- rhombohedral RbSbTe2 (space group R3m, No. 160): vdW-DF2 formation energy -0.60 eV per atom
- cubic CaY2O4 (space group Fd-3m, No. 227): DFT-r2SCAN formation energy -3.69 eV per atom
- trigonal Al3B5N5As3 (space group P3m1, No. 156): r2SCAN+rVV10 formation energy -0.16 eV per atom
- monoclinic Sb2AsTe (space group C2/m, No. 12): PET-MAD-S 1.6 (machine-learned potential) (remark: doubtful) formation energy 0.06 eV per atom
- monoclinic Cs2CdPH (space group P2_1/m, No. 11): DFT-HSE06 (remark: doubtful: it includes the strain energy of another functional's geometry) formation energy -0.28 eV per atom
- tetragonal La3RhS2 (space group I4/mmm, No. 139): PET-OMat-S (machine-learned potential) formation energy -1.64 eV per atom
- VRh2 (space group I4/mmm): MACE-MPA-0 (machine-learned potential) formation energy -0.32 eV per atom
- Mg2Hg3Zn2Te7 (space group R3m): BLYP (remark: doubtful: it includes the strain energy of another functional's geometry) formation energy -0.51 eV per atom